Relaxed structures from a DFT study of In on Si's site at the Frank partial of vacancy type in Si (Fd-3m)

They can include metastable forms and reference structures, such as a clean host or a free molecule. Learned potentials proposed many of the starting structures, and made any amorphous part.

The defect in the dipole's cell (InSi615, charge +1), relaxed in r2SCAN:
616
Lattice="21.269 -20.057 -2.2998 19.0102 20.057 1.6686 0 0 15.3992" pbc="T T T"
Si 31.864 -7.056 -0.555
Si 34.044 -6.06 -0.583
Si 34.058 -3.67 -0.605
Si 29.575 -3.17 -0.599
Si 36.287 -2.79 -0.62
Si 23.003 -13.382 -0.362
Si 23.031 -11.032 -0.365
Si 29.717 -10.594 -0.447
Si 25.259 -10.16 -0.395
Si 25.289 -7.803 -0.394
Si 20.739 -7.298 -0.358
Si 27.476 -6.802 -0.435
Si 20.73 -4.991 -0.353
Si 27.502 -4.43 -0.417
Si 22.931 -4.213 -0.362
Si 18.594 -1.137 -0.366
Si 18.469 -17.275 -0.328
Si 20.734 -16.522 -0.34
Si 20.748 -14.172 -0.341
Si 16.188 -13.325 -0.306
Si 16.201 -10.962 -0.296
Si 18.484 -10.343 -0.33
Si 18.499 -8.024 -0.337
Si 14.02 -6.883 -0.294
Si 14.034 -4.548 -0.331
Si 16.341 -4.173 -0.345
Si 22.758 -1.933 -0.294
Si 11.76 -9.717 -0.198
Si 11.728 -7.328 -0.165
Si 24.867 -1.105 -0.221
Si 7.357 -6.048 -0.085
Si 24.85 1.162 -0.126
Si 7.39 -3.631 -0.044
Si 9.66 -2.886 -0.048
Si 2.823 -0.378 0.041
Si 27.13 1.403 0.045
Si 7.314 0.445 0.126
Si 9.55 -0.347 0.24
Si 30.727 0.365 1.064
Si 32.967 -0.427 1.191
Si 30.736 -3.9 1.323
Si 32.913 -2.867 1.305
Si 13.175 -1.368 1.276
Si 39.707 -0.378 1.304
Si 37.458 0.397 1.28
Si 30.726 -6.327 1.374
Si 15.453 -1.14 1.435
Si 30.601 2.932 1.392
Si 32.887 3.653 1.352
Si 32.921 6.072 1.403
Si 26.374 -13.252 1.536
Si 26.401 -10.877 1.525
Si 28.58 -9.877 1.484
Si 28.616 -7.489 1.479
Si 24.125 -7.137 1.538
Si 26.31 -3.859 1.531
Si 15.432 1.127 1.53
Si 28.545 7.386 1.501
Si 28.512 9.764 1.529
Si 21.878 -17.284 1.581
Si 24.132 -16.485 1.571
Si 17.321 -14.126 1.612
Si 24.148 -14.123 1.561
Si 19.599 -13.424 1.588
Si 19.625 -11.085 1.59
Si 21.88 -10.316 1.564
Si 15.109 -10.1 1.637
Si 21.898 -7.984 1.563
Si 15.105 -7.754 1.625
Si 17.396 -7.246 1.591
Si 17.417 -4.947 1.58
Si 24.121 -4.81 1.555
Si 19.636 -4.229 1.575
Si 12.965 -3.656 1.592
Si 19.607 -1.922 1.567
Si 21.75 -1.147 1.627
Si 17.541 1.951 1.604
Si 26.256 6.917 1.626
Si 24.08 10.986 1.618
Si 24.093 13.347 1.626
Si 12.833 -10.65 1.71
Si 26.072 -1.568 1.708
Si 21.702 1.154 1.678
Si 17.356 4.23 1.679
Si 23.914 4.2 1.683
Si 12.774 4.421 1.737
Si 26.208 4.584 1.685
Si 19.554 5.01 1.671
Si 19.545 7.317 1.678
Si 14.993 7.808 1.714
Si 21.784 8.046 1.659
Si 15.025 10.168 1.716
Si 21.798 10.364 1.652
Si 17.251 11.046 1.686
Si 17.281 13.398 1.683
Si 19.536 14.191 1.662
Si 19.565 16.541 1.668
Si 21.838 17.296 1.66
Si 8.409 -6.985 1.827
Si 10.658 -6.369 1.785
Si 10.66 -3.949 1.835
Si 23.845 1.926 1.778
Si 12.804 6.799 1.754
Si 10.568 10.596 1.768
Si 3.977 -3.547 1.91
Si 6.247 -2.796 1.897
Si 4.001 2.804 1.943
Si 10.693 3.148 1.93
Si 6.235 3.665 1.933
Si 6.244 6.058 1.909
Si 8.421 7.058 1.876
Si 6.199 -0.384 2.026
Si 27.684 0.14 2.025
Si 3.96 0.412 1.978
Si 10.566 0.684 2.221
Si 29.723 -0.671 2.941
Si 12.605 -0.117 3.144
Si 34.078 0.406 3.143
Si 34.048 -3.651 3.235
Si 29.592 -3.139 3.236
Si 36.283 -2.787 3.228
Si 36.319 -0.393 3.193
Si 31.866 -7.056 3.296
Si 34.04 -6.048 3.262
Si 34.03 2.822 3.264
Si 36.305 3.567 3.258
Si 31.868 7.017 3.345
Si 29.718 -10.594 3.403
Si 27.481 -6.791 3.415
Si 27.51 -4.413 3.431
Si 16.45 -1.903 3.38
Si 14.224 1.584 3.45
Si 29.623 3.973 3.354
Si 29.619 6.399 3.387
Si 18.442 -17.275 3.51
Si 20.718 -16.522 3.502
Si 20.746 -14.172 3.508
Si 23.002 -13.382 3.488
Si 16.187 -13.326 3.546
Si 23.031 -11.031 3.484
Si 18.482 -10.344 3.52
Si 25.259 -10.157 3.454
Si 18.497 -8.025 3.513
Si 25.291 -7.798 3.455
Si 20.737 -7.3 3.492
Si 20.728 -4.993 3.497
Si 14.033 -4.55 3.518
Si 16.339 -4.174 3.504
Si 22.928 -4.215 3.489
Si 18.593 -1.138 3.483
Si 18.545 1.163 3.533
Si 25.167 10.126 3.538
Si 27.44 10.687 3.467
Si 16.199 -10.963 3.554
Si 14.018 -6.885 3.555
Si 22.754 -1.935 3.556
Si 24.862 -1.11 3.628
Si 20.688 1.94 3.595
Si 27.314 3.684 3.591
Si 13.974 3.87 3.638
Si 20.635 4.246 3.599
Si 16.16 4.823 3.612
Si 22.847 4.971 3.603
Si 16.16 7.15 3.631
Si 22.881 7.269 3.584
Si 25.171 7.782 3.553
Si 18.384 8.001 3.607
Si 18.402 10.333 3.607
Si 13.886 10.882 3.648
Si 20.655 11.106 3.58
Si 13.914 13.257 3.639
Si 20.682 13.444 3.583
Si 16.138 14.138 3.611
Si 22.958 14.148 3.558
Si 16.16 16.501 3.604
Si 18.417 17.303 3.597
Si 11.76 -9.718 3.653
Si 11.726 -7.328 3.685
Si 24.836 1.157 3.725
Si 11.669 7.492 3.691
Si 11.707 9.882 3.687
Si 7.355 -6.04 3.764
Si 7.389 -3.626 3.805
Si 9.661 -2.885 3.801
Si 9.551 3.896 3.849
Si 9.563 6.326 3.8
Si 2.824 -0.378 3.892
Si 0.575 0.397 3.869
Si 27.114 1.391 3.898
Si 7.371 2.879 3.861
Si 7.315 0.444 3.976
Si 9.551 -0.347 4.09
Si 30.73 0.365 4.926
Si 32.968 -0.428 5.046
Si 13.175 -1.368 5.125
Si 37.454 0.397 5.131
Si 30.724 -6.32 5.219
Si 30.736 -3.887 5.168
Si 32.916 -2.865 5.159
Si 39.705 -0.376 5.154
Si 30.618 2.909 5.22
Si 32.89 3.652 5.213
Si 28.58 -9.876 5.332
Si 28.617 -7.486 5.327
Si 15.453 -1.14 5.284
Si 32.92 6.072 5.255
Si 28.553 7.357 5.335
Si 21.877 -17.284 5.419
Si 24.132 -16.485 5.414
Si 24.148 -14.123 5.409
Si 19.599 -13.424 5.438
Si 26.375 -13.252 5.385
Si 19.625 -11.085 5.44
Si 26.401 -10.876 5.374
Si 21.88 -10.316 5.413
Si 21.898 -7.984 5.412
Si 17.396 -7.246 5.441
Si 24.125 -7.137 5.387
Si 17.416 -4.947 5.43
Si 24.122 -4.81 5.403
Si 19.635 -4.229 5.425
Si 26.311 -3.858 5.38
Si 12.965 -3.657 5.441
Si 19.605 -1.922 5.417
Si 15.431 1.126 5.379
Si 28.517 9.747 5.367
Si 17.321 -14.126 5.463
Si 15.109 -10.1 5.487
Si 15.105 -7.755 5.474
Si 21.748 -1.147 5.477
Si 21.699 1.154 5.529
Si 17.539 1.95 5.454
Si 17.347 4.229 5.53
Si 23.939 4.194 5.518
Si 26.247 4.571 5.514
Si 19.542 5.011 5.522
Si 26.261 6.908 5.471
Si 19.543 7.318 5.528
Si 21.78 8.05 5.508
Si 21.795 10.367 5.501
Si 17.252 11.046 5.537
Si 24.076 10.989 5.468
Si 24.092 13.35 5.475
Si 17.282 13.398 5.533
Si 19.536 14.191 5.513
Si 19.565 16.541 5.519
Si 21.838 17.296 5.511
Si 12.832 -10.651 5.561
Si 10.658 -6.369 5.635
Si 26.067 -1.57 5.559
Si 23.842 1.922 5.632
Si 12.775 4.419 5.588
Si 12.805 6.798 5.604
Si 14.993 7.807 5.565
Si 15.027 10.166 5.567
Si 10.57 10.596 5.618
Si 8.408 -6.984 5.668
Si 10.66 -3.949 5.684
Si 6.247 -2.797 5.748
Si 8.422 7.059 5.726
Si 3.977 -3.547 5.76
Si 3.962 0.412 5.828
Si 4.008 2.804 5.792
Si 10.694 3.147 5.78
Si 6.239 3.665 5.783
Si 6.246 6.059 5.758
Si 6.2 -0.385 5.877
Si 27.682 0.133 5.877
Si 10.567 0.683 6.071
Si 29.72 -0.674 6.799
Si 36.317 -0.393 7.046
Si 12.605 -0.119 6.994
Si 34.075 0.405 7
Si 31.868 -7.061 7.138
Si 34.041 -6.049 7.111
Si 34.049 -3.652 7.088
Si 29.593 -3.143 7.088
Si 36.283 -2.787 7.079
Si 34.03 2.821 7.127
Si 36.305 3.566 7.111
Si 16.45 -1.902 7.23
Si 29.623 3.972 7.169
Si 29.618 6.397 7.234
Si 31.868 7.015 7.198
Si 18.468 -17.274 7.349
Si 20.734 -16.521 7.344
Si 23.004 -13.381 7.337
Si 23.033 -11.03 7.333
Si 29.718 -10.595 7.251
Si 25.26 -10.157 7.303
Si 25.292 -7.798 7.304
Si 20.738 -7.299 7.341
Si 27.481 -6.792 7.264
Si 20.728 -4.993 7.346
Si 27.51 -4.414 7.28
Si 22.928 -4.215 7.337
Si 18.593 -1.137 7.333
Si 14.224 1.583 7.3
Si 27.44 10.689 7.301
Si 20.749 -14.171 7.357
Si 16.187 -13.326 7.397
Si 16.2 -10.963 7.404
Si 18.483 -10.343 7.37
Si 18.497 -8.024 7.362
Si 14.019 -6.883 7.404
Si 14.033 -4.548 7.368
Si 16.34 -4.173 7.354
Si 22.751 -1.935 7.406
Si 18.544 1.164 7.383
Si 20.687 1.94 7.446
Si 27.317 3.679 7.442
Si 20.637 4.247 7.439
Si 22.851 4.971 7.432
Si 22.882 7.269 7.428
Si 25.173 7.78 7.397
Si 25.168 10.125 7.383
Si 20.655 11.106 7.432
Si 20.682 13.444 7.433
Si 22.958 14.148 7.408
Si 18.415 17.304 7.446
Si 11.759 -9.718 7.504
Si 11.727 -7.328 7.535
Si 24.859 -1.11 7.48
Si 13.973 3.869 7.49
Si 16.159 4.821 7.466
Si 16.16 7.148 7.482
Si 11.67 7.49 7.54
Si 18.384 8 7.457
Si 11.709 9.879 7.535
Si 18.403 10.333 7.457
Si 13.885 10.886 7.495
Si 13.912 13.264 7.484
Si 16.137 14.14 7.46
Si 16.157 16.503 7.453
Si 7.357 -6.048 7.614
Si 24.839 1.158 7.577
Si 9.563 6.325 7.649
Si 7.39 -3.632 7.656
Si 9.661 -2.886 7.651
Si 2.824 -0.378 7.741
Si 0.575 0.397 7.717
Si 7.371 2.879 7.712
Si 9.551 3.895 7.699
Si 7.315 0.444 7.827
Si 27.119 1.384 7.752
Si 9.551 -0.347 7.94
Si 30.716 0.359 8.786
Si 32.962 -0.429 8.902
Si 30.743 -3.912 9.01
Si 32.915 -2.87 9.012
Si 13.176 -1.369 8.976
Si 39.707 -0.378 9.003
Si 37.459 0.398 8.98
Si 30.604 2.926 9.048
Si 30.729 -6.336 9.062
Si 15.454 -1.141 9.135
Si 32.888 3.649 9.074
Si 32.921 6.07 9.108
Si 26.373 -13.253 9.235
Si 26.4 -10.878 9.223
Si 28.58 -9.88 9.181
Si 28.617 -7.491 9.176
Si 24.125 -7.137 9.237
Si 26.309 -3.86 9.229
Si 15.432 1.126 9.23
Si 28.545 7.388 9.17
Si 28.509 9.765 9.204
Si 21.871 -17.284 9.273
Si 24.128 -16.486 9.267
Si 17.326 -14.125 9.312
Si 24.146 -14.124 9.259
Si 19.602 -13.422 9.286
Si 19.628 -11.083 9.288
Si 21.882 -10.315 9.262
Si 15.112 -10.097 9.337
Si 21.899 -7.983 9.261
Si 15.106 -7.752 9.323
Si 17.398 -7.245 9.291
Si 17.417 -4.945 9.28
Si 24.121 -4.81 9.252
Si 19.637 -4.228 9.275
Si 12.965 -3.658 9.291
Si 19.606 -1.921 9.267
Si 21.749 -1.146 9.328
Si 17.54 1.95 9.305
Si 26.259 6.911 9.316
Si 24.08 10.986 9.316
Si 24.093 13.347 9.324
Si 12.835 -10.654 9.41
Si 26.063 -1.572 9.409
Si 21.702 1.156 9.378
Si 17.356 4.229 9.38
Si 23.92 4.201 9.355
Si 12.774 4.42 9.439
Si 26.22 4.576 9.351
Si 19.554 5.01 9.372
Si 19.546 7.317 9.377
Si 14.993 7.807 9.413
Si 21.784 8.045 9.357
Si 15.026 10.166 9.414
Si 21.798 10.364 9.351
Si 17.252 11.046 9.386
Si 17.282 13.398 9.382
Si 19.536 14.191 9.362
Si 19.565 16.541 9.368
Si 21.838 17.296 9.36
Si 8.41 -6.992 9.523
Si 10.658 -6.371 9.485
Si 10.66 -3.95 9.534
Si 23.845 1.928 9.482
Si 12.805 6.798 9.454
Si 10.57 10.593 9.463
Si 3.977 -3.548 9.61
Si 6.247 -2.798 9.598
Si 4.001 2.804 9.641
Si 10.693 3.147 9.631
Si 6.235 3.664 9.633
Si 6.244 6.058 9.608
Si 8.421 7.058 9.575
Si 6.2 -0.386 9.726
Si 27.685 0.122 9.732
Si 3.961 0.412 9.677
Si 10.566 0.683 9.921
Si 29.708 -0.756 10.63
Si 12.605 -0.118 10.844
Si 34.058 -3.671 10.93
Si 29.585 -3.189 10.921
Si 36.286 -2.79 10.927
Si 36.319 -0.396 10.892
Si 34.08 0.402 10.853
Si 36.335 3.565 10.941
Si 29.568 4.05 10.93
Si 31.865 -7.058 10.993
Si 34.044 -6.06 10.956
Si 34.077 2.825 10.969
Si 29.717 -10.595 11.101
Si 27.477 -6.804 11.114
Si 27.502 -4.432 11.128
Si 16.45 -1.902 11.08
Si 29.604 6.428 11.054
Si 31.868 7.011 11.05
Si 18.45 -17.276 11.209
Si 20.722 -16.524 11.202
Si 20.746 -14.173 11.208
Si 23.001 -13.384 11.187
Si 16.201 -13.302 11.245
Si 23.03 -11.033 11.183
Si 18.494 -10.332 11.219
Si 25.258 -10.161 11.154
Si 18.504 -8.015 11.212
Si 25.288 -7.804 11.154
Si 20.744 -7.292 11.191
Si 20.732 -4.987 11.197
Si 14.033 -4.55 11.218
Si 16.34 -4.174 11.204
Si 22.933 -4.209 11.188
Si 18.594 -1.138 11.184
Si 18.546 1.164 11.234
Si 14.224 1.583 11.15
Si 25.175 7.779 11.247
Si 25.169 10.123 11.234
Si 27.444 10.679 11.159
Si 16.215 -10.945 11.254
Si 14.019 -6.885 11.254
Si 22.757 -1.93 11.257
Si 24.865 -1.102 11.333
Si 20.69 1.941 11.295
Si 27.3 3.699 11.263
Si 13.976 3.869 11.339
Si 20.647 4.247 11.294
Si 16.163 4.822 11.314
Si 22.864 4.969 11.291
Si 16.16 7.15 11.331
Si 22.885 7.268 11.28
Si 18.385 8 11.307
Si 18.403 10.332 11.306
Si 13.885 10.882 11.343
Si 20.656 11.104 11.281
Si 13.914 13.257 11.33
Si 20.682 13.443 11.282
Si 16.138 14.137 11.309
Si 22.959 14.146 11.258
Si 16.16 16.501 11.302
Si 18.417 17.302 11.295
Si 11.761 -9.72 11.352
Si 11.726 -7.329 11.385
Si 24.856 1.166 11.421
Si 11.668 7.492 11.39
Si 11.706 9.882 11.385
Si 7.357 -6.048 11.464
Si 7.39 -3.632 11.505
Si 9.66 -2.886 11.501
Si 9.549 3.895 11.549
Si 9.562 6.326 11.499
Si 2.823 -0.378 11.591
Si 0.574 0.396 11.567
Si 27.139 1.402 11.594
Si 7.369 2.879 11.561
Si 7.314 0.444 11.676
Si 9.55 -0.347 11.79
Si 30.732 0.183 12.603
Si 32.987 -0.493 12.742
Si 13.175 -1.369 12.826
Si 37.456 0.395 12.83
Si 30.724 -6.324 12.92
Si 30.735 -3.896 12.872
Si 32.939 -2.906 12.86
Si 39.706 -0.378 12.853
In 30.587 2.821 12.943
Si 33.018 3.682 12.912
Si 28.58 -9.879 13.032
Si 28.617 -7.491 13.028
Si 15.453 -1.141 12.985
Si 32.95 6.08 12.954
Si 28.554 7.356 13.035
Si 21.871 -17.285 13.125
Si 24.128 -16.486 13.117
Si 24.146 -14.124 13.109
Si 19.601 -13.423 13.138
Si 26.374 -13.254 13.085
Si 19.628 -11.084 13.14
Si 26.4 -10.878 13.074
Si 21.882 -10.315 13.113
Si 21.9 -7.983 13.112
Si 17.399 -7.244 13.141
Si 24.126 -7.136 13.087
Si 17.418 -4.945 13.13
Si 24.125 -4.808 13.103
Si 19.638 -4.227 13.125
Si 26.314 -3.856 13.08
Si 12.965 -3.658 13.141
Si 19.608 -1.92 13.118
Si 15.432 1.126 13.08
Si 28.516 9.744 13.065
Si 17.325 -14.127 13.161
Si 15.113 -10.097 13.186
Si 15.106 -7.752 13.175
Si 21.752 -1.145 13.178
Si 21.708 1.157 13.227
Si 17.54 1.95 13.155
Si 17.356 4.229 13.229
Si 23.947 4.2 13.216
Si 26.254 4.578 13.211
Si 19.554 5.01 13.221
Si 26.261 6.913 13.17
Si 19.546 7.317 13.227
Si 21.784 8.046 13.208
Si 21.798 10.364 13.201
Si 17.252 11.045 13.236
Si 24.08 10.985 13.167
Si 24.093 13.346 13.175
Si 17.282 13.398 13.232
Si 19.536 14.19 13.212
Si 19.565 16.54 13.218
Si 21.838 17.295 13.21
Si 12.836 -10.653 13.259
Si 10.658 -6.371 13.335
Si 26.079 -1.563 13.258
Si 23.854 1.927 13.328
Si 12.775 4.42 13.288
Si 12.805 6.799 13.303
Si 14.993 7.808 13.263
Si 15.026 10.167 13.264
Si 10.568 10.595 13.316
Si 8.41 -6.992 13.372
Si 10.66 -3.95 13.384
Si 6.247 -2.798 13.447
Si 8.421 7.058 13.425
Si 3.977 -3.548 13.46
Si 3.961 0.412 13.527
Si 4.001 2.804 13.492
Si 10.693 3.148 13.48
Si 6.235 3.665 13.482
Si 6.244 6.058 13.458
Si 6.199 -0.386 13.576
Si 27.703 0.141 13.575
Si 10.566 0.684 13.77
Si 29.715 -0.732 14.5
Si 36.317 -0.395 14.744
Si 12.605 -0.118 14.694
Si 34.077 0.402 14.685
Si 34.077 2.823 14.824
Si 36.336 3.563 14.829
Si 16.45 -1.901 14.93
Si 31.869 7.013 14.892
Si 14.224 1.583 15
Si 29.548 4.053 14.993
Si 29.605 6.432 14.967
Si 27.445 10.678 15.009
Si 18.548 1.165 15.083
Si 20.692 1.941 15.143
Si 20.648 4.247 15.142
Si 22.865 4.969 15.14
Si 22.884 7.268 15.13
Si 25.174 7.78 15.1
Si 25.169 10.124 15.085
Si 20.656 11.104 15.131
Si 20.682 13.443 15.132
Si 22.959 14.146 15.108
Si 18.416 17.302 15.145
Si 27.276 3.71 15.181
Si 13.975 3.87 15.188
Si 16.162 4.822 15.164
Si 16.16 7.15 15.181
Si 11.668 7.492 15.24
Si 18.385 8 15.156
Si 11.706 9.882 15.236
Si 18.403 10.332 15.157
Si 13.885 10.885 15.195
Si 13.912 13.26 15.184
Si 16.137 14.138 15.16
Si 16.159 16.501 15.153
Si 9.562 6.327 15.349
Si 0.574 0.396 15.417
Si 7.369 2.879 15.411
Si 9.549 3.896 15.398
